Calculations on SiN(CH₃)₂* dissociation to N(CH₃)₂* + Si* at the (111) surface of molybdenum with optB88-vdW//rev-vdW-DF2 (remark: not checked against measurements) yield a ΔE_rxn (species adsorbed separately) of -0.39 eV.
Calculations on the etch step *ReCl4 + *Cl → ReCl5(g) (the Re is an adatom, and takes Cl from the terrace) on Cl-covered Re(0001) (3.8 Cl atoms per nm² on the terrace) (1.05 nm² cell) with r²SCAN+rVV10 (remark: not checked against measurements; the open-shell product is less sure) yield an E_rxn to the isolated products of 6.02 eV and a product desorption energy of 5.52 eV.
With RPBE//r²SCAN+rVV10, we obtain for the etch step XeF2(g) → 2 F (each on 1 Ge) + Xe (near the surface, with no covalent bond to it) (XeF2 breaking its Xe-F bond) on bare Ge(100), with buckled dimers (p(2×2)) (1.28 nm² cell) (remark: not checked against measurements) a product energy relative to the separated reactants of -5.05 eV.
With optB88-vdW//r²SCAN+rVV10, we obtain for the reaction MoF6 → MoF6* (between the inhibitors) at a full inhibitor layer of acetylacetone (enol) (bound by Hacac → C5H7O2* + ½ H2; 2.7 per nm²) on clean W(110) surface (1.48 nm² cell) (remark: not checked against measurements; the inhibitors move aside, over an unknown barrier) an E(adsorbed products) − E(separated reactants) of -1.43 eV.
Calculations on the etch step (*Si)GeCl3 + *Si-Cl → *Si-*Si + GeCl4(g), where the two that stay were already bonded before the step (GeCl4 leaving, with a neighbour's Cl; once the site has reacted with 2 Cl2; Ge in place of the reacting Si atom) on Si(100) 2×1 with both atoms of every dimer bearing one Cl (1.18 nm² cell) with r²SCAN+rVV10 (remark: not checked against measurements; includes the strain of a crowded layer) yield a ΔE to separated products, best site found of -0.23 eV and a reaction energy with the adsorbed products as the final state of -0.31 eV.
With RPBE//rev-vdW-DF2, we obtain for the surface step SiF(ads) → F(ads) + Si(ads) on Mo₃Si(110) with Si termination (remark: not checked against measurements) a ΔE_rxn (species adsorbed separately) of -0.02 eV.
Calculations on the reaction TiCpCl2* → TiCl2* + (Cp)* on Si-terminated C54-TiSi2(111) with optB88-vdW//rev-vdW-DF2 (remark: this method puts whole depositions too far uphill; the surface itself rearranges) yield a ΔE_rxn (species adsorbed separately) of 0.41 eV.
With rev-vdW-DF2, we obtain for the reaction Ru(CH2CHCH2)(cod)* → Ru(cod)* + CH2CHCH2* on Ru(0001) (cod: 1,5-cyclooctadiene) (remark: this method puts whole depositions too far uphill) a ΔE_rxn (species adsorbed separately) of -0.22 eV.